Calculated properties

- AlB2-type zirconium diboride, Hf-for-Zr substitution, substitution level 1/8: r2SCAN a-axis length 3.163 Å, c-axis length 3.543 Å, average nearest-neighbor distance at the 12-coordinate dopant site 2.535 Å, relative change in volume per atom -0.528 %
- IrCoGe2 (P21): PBEsol a-axis length 4.733 Å, lattice parameter b 4.736 Å, c-axis length 4.786 Å, D<sub>calc</sub> 12.27 g/cm³, ⟨d<sub>NN</sub>⟩ 2.388 Å, interaxial angle β in the conventional cell 90.34 deg
- NiSb<sub>2</sub>Te<sub>4</sub> (R-3m): rev-vdW-DF2 a-axis length 4.080 Å, c-axis length 40.17 Å, D<sub>calc</sub> 6.990 g/cm³, ⟨d<sub>NN</sub>⟩ 2.866 Å, average layer spacing d<sub>avg</sub> 13.39 Å
- AgAlOSe (R3m): PBE+D3(BJ) a-axis length 2.955 Å, c-axis length 26.49 Å, D<sub>calc</sub> 5.717 g/cm³, ⟨d<sub>NN</sub>⟩ 2.319 Å, mean Al–neighbor distance (3 nearest neighbors) 1.833 Å
- NbB2 (Cmmm): PBEsol a-axis length 3.095 Å, lattice parameter b 5.357 Å, c-axis length 3.284 Å, D<sub>calc</sub> 6.985 g/cm³, ⟨d<sub>NN</sub>⟩ 1.999 Å, mean Nb–neighbor distance (12 nearest neighbors) 2.426 Å; vs lab value: NbB2 (hexagonal, P6/mmm): density = 6.97 g/cm³
- InGa<sub>3</sub>AlAs<sub>5</sub> (Cm), Cd-for-Ga substitution (site 2 of 3), substitution level 1/9: PBE a-axis length 7.173 Å, lattice parameter b 4.142 Å, c-axis length 17.08 Å, average nearest-neighbor distance at the 4-coordinate dopant site 2.631 Å, relative change in volume per atom 1.093 %
- CuAgBr<sub>2</sub> (P-4m2), S-for-Br substitution, substitution level 1/16: PBEsol a-axis length 4.010 Å, c-axis length 6.115 Å, average nearest-neighbor distance at the 4-coordinate dopant site 2.259 Å, relative change in volume per atom -1.779 %
- ordered MgS<sub>0.5</sub>Se<sub>0.5</sub> (R3m): PBE a-axis length 4.128 Å, c-axis length 20.26 Å, D<sub>calc</sub> 2.660 g/cm³, ⟨d<sub>NN</sub>⟩ 2.498 Å, separation of the closest pair of atoms 2.465 Å
- BiSb<sub>3</sub>Se<sub>2</sub>Te<sub>4</sub> (Cm): PBE+D3(BJ) a-axis length 19.71 Å, lattice parameter b 4.207 Å, c-axis length 7.297 Å, D<sub>calc</sub> 6.871 g/cm³, ⟨d<sub>NN</sub>⟩ 2.983 Å, interaxial angle β in the conventional cell 97.00 deg
- 3R-niobium disulfide, Sb-for-Nb substitution, 14.3% Sb doping: r²SCAN+D3(BJ) a-axis length 3.374 Å, c-axis length 18.19 Å, average nearest-neighbor distance at the 6-coordinate dopant site 2.622 Å, relative change in volume per atom 2.880 %
- Bi5SbTe6 (P3m1): PBE+D3(BJ) a-axis length 4.398 Å, c-axis length 23.73 Å
- Mg3Zn5O8 (Imm2): PBE a-axis length 6.589 Å, lattice parameter b 7.908 Å, c-axis length 7.900 Å
- Hf<sub>2</sub>SnSiO<sub>8</sub> (I-4m2): PBEsol a-axis length 6.703 Å, c-axis length 6.365 Å, D<sub>calc</sub> 7.337 g/cm³, ⟨d<sub>NN</sub>⟩ 1.839 Å, mean Si–neighbor distance (4 nearest neighbors) 1.650 Å
- LaScNb<sub>2</sub>O<sub>8</sub> (C2): LDA a-axis length 6.910 Å, lattice parameter b 10.79 Å, c-axis length 5.009 Å, D<sub>calc</sub> 5.821 g/cm³, ⟨d<sub>NN</sub>⟩ 1.947 Å, interaxial angle β in the conventional cell 130.5 deg
- lithium chromate (Cmcm): r2SCAN a-axis length 5.677 Å, lattice parameter b 8.431 Å, c-axis length 6.233 Å
- TaW<sub>2</sub>MoP<sub>4</sub> (Pmm2), Nb-for-W substitution (site 2 of 2), 12.5% Nb doping: PBE a-axis length 3.265 Å, lattice parameter b 6.490 Å, c-axis length 5.654 Å, average nearest-neighbor distance at the 6-coordinate dopant site 2.507 Å, relative change in volume per atom 0.538 %
- SnGe<sub>2</sub>C (R3m), Ga-for-Ge substitution (next to 3 Ge and 1 Sn), substitution level 1/14: PBEsol a-axis length 3.749 Å, c-axis length 18.89 Å, average nearest-neighbor distance at the 4-coordinate dopant site 2.415 Å, relative change in volume per atom -0.306 %
- NdBi<sub>2</sub>O<sub>4</sub>Br (P4/mmm), Pb-for-Bi substitution, substitution level 1/8: PBEsol a-axis length 3.910 Å, c-axis length 9.134 Å, average nearest-neighbor distance at the 4-coordinate dopant site 2.405 Å, relative change in volume per atom 0.091 %
- Sr₃AsBr₃ (Pm3̄m): r2SCAN a-axis length 6.257 Å
- L21 VMn<sub>2</sub>Al: PBE (remark: doubtful) a-axis length 5.812 Å; vs lab value: a = 5.897 Å (L2_1)
- TiTa<sub>3</sub>C<sub>3</sub> (R3m), P-for-C substitution (site 1 of 3), 8.33% P doping: LDA a-axis length 3.098 Å, c-axis length 30.14 Å, average nearest-neighbor distance at the 6-coordinate dopant site 2.314 Å, relative change in volume per atom 2.904 %
- InGaO<sub>3</sub> (R3c), Hf-for-In substitution, substitution level 1/8: LDA a-axis length 5.237 Å, c-axis length 13.72 Å, average nearest-neighbor distance at the 6-coordinate dopant site 2.086 Å, relative change in volume per atom 1.113 %
- TiSeTe (P-6m2): rev-vdW-DF2 a-axis length 3.582 Å, c-axis length 13.17 Å
- SnPbGe<sub>2</sub> (P-4m2), P-for-Ge substitution, 25% P doping: PBE a-axis length 4.490 Å, c-axis length 6.317 Å, average nearest-neighbor distance at the 4-coordinate dopant site 2.706 Å, relative change in volume per atom 0.184 %
- WMoSe2Te2 (P3m1), S substituting for Te (next to 3 W), 1 in 8: PBE+D3(BJ) a-axis length 3.363 Å, c-axis length 13.24 Å, average nearest-neighbor distance at the 3-coordinate dopant site 2.413 Å, relative change in volume per atom -1.514 %
- Al<sub>3</sub>N<sub>2</sub>P (Imm2): PBE a-axis length 3.340 Å, lattice parameter b 10.14 Å, c-axis length 4.719 Å, D<sub>calc</sub> 2.906 g/cm³, ⟨d<sub>NN</sub>⟩ 1.985 Å, mean P–neighbor distance (4 nearest neighbors) 2.316 Å
- Co<sub>2</sub>NiCu<sub>3</sub> (P-3m1), Pd-for-Co substitution, 12.5% Pd doping: PBE a-axis length 2.534 Å, c-axis length 12.56 Å, average nearest-neighbor distance at the 12-coordinate dopant site 2.562 Å, relative change in volume per atom 2.026 %
- vanadium(III) chloride (R-3): PBE+D3(BJ) a-axis length 5.933 Å, c-axis length 17.27 Å, D<sub>calc</sub> 2.976 g/cm³, ⟨d<sub>NN</sub>⟩ 2.367 Å, average layer spacing d<sub>avg</sub> 5.758 Å; vs lab value: a = 6.045, c = 17.45 Å (X-ray diffraction), density = 2.82 g/cm³ (293 K, pyknometry)
- MnNbP<sub>2</sub> (P-3m1): PBEsol a-axis length 3.263 Å, c-axis length 6.020 Å, D<sub>calc</sub> 6.277 g/cm³, ⟨d<sub>NN</sub>⟩ 2.361 Å, separation of the closest pair of atoms 2.307 Å
- aluminum nitride (F-43m): PBEsol a-axis length 4.378 Å; vs lab value: a = 4.38 Å (zincblende, metastable polytype)
- ZrTi<sub>5</sub>N<sub>6</sub> (C2/m): PBEsol a-axis length 13.18 Å, lattice parameter b 3.019 Å, c-axis length 6.042 Å, D<sub>calc</sub> 5.883 g/cm³, ⟨d<sub>NN</sub>⟩ 2.084 Å, interaxial angle β in the conventional cell 103.3 deg
- ordered Ga<sub>0.5</sub>Al<sub>0.5</sub>N (Cm), In-for-Al substitution (site 1 of 3), substitution level 1/9: PBEsol a-axis length 11.64 Å, lattice parameter b 3.171 Å, c-axis length 7.514 Å, average nearest-neighbor distance at the 4-coordinate dopant site 2.107 Å, relative change in volume per atom 2.295 %